Computed values

HSE06 on r2SCAN geometries run on amorphous-phase InGaZnO₄, In atom (bonded to 5 O and 1 H; to 5 O without the defect; 2.24 Å from the defect) at an O vacancy holding one H (charge -1; as H on metal; the missing O was bonded to 2 Ga and 1 Zn; nearest metals In at 2.0 Å, In at 2.1 Å, In at 2.4 Å, Ga at 2.8 Å and Ga at 3.5 Å) (remark: such values missed their lab check, which had only other elements; a learned potential made the glass; it may ionize in a larger cell; metals trap two of the electrons, and in HSE06 such forms are almost never as stable as charge +1) finished: ¹¹⁵In quadrupole coupling C_Q (eQV_zz/h) = -178 MHz